Compound; Symmetry; Theory; Remark; Net magnetic moment [μB/atom]
Sr2CaZnSn2; Pmc21; hybrid DFT (HSE06); -; 0.00
HfPdGa5; P4/mmm; DFT (r2SCAN); -; 0.00
Mg2In5Ga; P4/mmm; DFT (PBE); -; 0.00
Li4MgNi3O8; R-3m; DFT (r2SCAN); the magnetic order is undecided; 0.12